Computed values

formula, symmetry, case, method, remark, result
Sr4Pt2AuZn, No. 187, -, DFT-r2SCAN, -, density of electronic states g(E) within roughly 0.4 eV on either side of the Fermi level 0.566 states/eV per atom
CdPbZr6, No. 123, 1/1 superlattice, MS1, -, density of electronic states g(E) within roughly 0.4 eV on either side of the Fermi level 0.956 states/eV per atom
FeRuAlP, No. 25, 2/2 superlattice, DFT-PBEsol, -, density of electronic states g(E) within roughly 0.4 eV on either side of the Fermi level 0.674 states/eV per atom; spin polarization near the Fermi level -20.62 %; highest spin moment of any atom 1.843 Bohr magnetons
Zn2Pb2PBi2Sb, No. 1, -, PBEsol+D3, -, density of electronic states g(E) within roughly 0.4 eV on either side of the Fermi level 0.234 states/eV per atom
PdTe2, No. 164, -, r2SCAN+D3(BJ)+SOC, -, density of electronic states g(E) within roughly 0.4 eV on either side of the Fermi level 0.480 states/eV per atom
Ti4ZnRh, P4/nmm, 2 + 2 superlattice, DFT (LDA), -, density of electronic states g(E) within roughly 0.4 eV on either side of the Fermi level 0.779 states/eV per atom
TaMoRhCu5, No. 38, 1/1 superlattice, DFT (LDA), -, density of electronic states g(E) within roughly 0.4 eV on either side of the Fermi level 0.791 states/eV per atom
TiZnMg2, P4/mmm, -, r2SCAN+SOC, -, density of electronic states g(E) within roughly 0.4 eV on either side of the Fermi level 0.761 states/eV per atom
TaNbN2, No. 51, 1/1 superlattice, DFT-HSE06, -, density of electronic states g(E) within roughly 0.4 eV on either side of the Fermi level 0.129 states/eV per atom
RbEuO2, No. 166, -, PBEsol+SOC, -, density of electronic states g(E) within roughly 0.4 eV on either side of the Fermi level 0.998 states/eV per atom; highest spin moment of any atom 5.999 Bohr magnetons; highest atom-resolved orbital moment m_L in absolute value 1.118 Bohr magnetons
SrEu2Bi2, No. 164, -, TASK, -, density of electronic states g(E) within roughly 0.4 eV on either side of the Fermi level 2.126 states/eV per atom; spin polarization near the Fermi level 99.94 %; highest spin moment of any atom 6.643 Bohr magnetons
Zr4SiGe, No. 125, 1/1 superlattice, DFT (LDA), -, density of electronic states g(E) within roughly 0.4 eV on either side of the Fermi level 0.595 states/eV per atom
delta-Pd2Al3, -, -, DFT-HSE06, -, density of electronic states g(E) within roughly 0.4 eV on either side of the Fermi level 0.197 states/eV per atom
Hf3Zr3CN, P3, 1 + 1 superlattice, MS-B86bl, -, density of electronic states g(E) within roughly 0.4 eV on either side of the Fermi level 0.745 states/eV per atom
Pt3Mg2In, No. 123, -, rMS-RPBEl, -, density of electronic states g(E) within roughly 0.4 eV on either side of the Fermi level 0.282 states/eV per atom
Ti4TeSSe6, No. 6, -, MN15-L, -, density of electronic states g(E) within roughly 0.4 eV on either side of the Fermi level 0.287 states/eV per atom
NbNiPt, No. 47, 1/1 superlattice, DFT-r2SCAN, -, density of electronic states g(E) within roughly 0.4 eV on either side of the Fermi level 0.670 states/eV per atom
CrMoO4, No. 160, 1/1 superlattice, MS0, -, density of electronic states g(E) within roughly 0.4 eV on either side of the Fermi level 0.127 states/eV per atom
ZrTiMn2Co2, Imm2, 1 + 1 superlattice, WC, -, density of electronic states g(E) within roughly 0.4 eV on either side of the Fermi level 1.220 states/eV per atom; spin polarization near the Fermi level -5.06 %; highest spin moment of any atom 0.734 Bohr magnetons
ScRh2NiC, No. 123, -, DFT-PBEsol, -, density of electronic states g(E) within roughly 0.4 eV on either side of the Fermi level 0.612 states/eV per atom
AgInSeS, No. 160, 1/1 superlattice, WC, "doubtful: the average over energy may be far from the value at the Fermi level itself, and can even change the other way", density of electronic states g(E) within roughly 0.4 eV on either side of the Fermi level 0.338 states/eV per atom
LiIr2Sn2, No. 59, -, DFT-PBEsol, -, density of electronic states g(E) within roughly 0.4 eV on either side of the Fermi level 0.410 states/eV per atom
SnSi4C, Cm, -, DFT-r2SCAN, "doubtful: the k-mesh, or the interpolation on it, may be too coarse", density of electronic states g(E) within roughly 0.4 eV on either side of the Fermi level 0.134 states/eV per atom
LaTaFeSn2, Cmmm, 2 + 2 superlattice, DFT-PBEsol, -, density of electronic states g(E) within roughly 0.4 eV on either side of the Fermi level 0.783 states/eV per atom; spin polarization near the Fermi level -15.75 %; highest spin moment of any atom 2.238 Bohr magnetons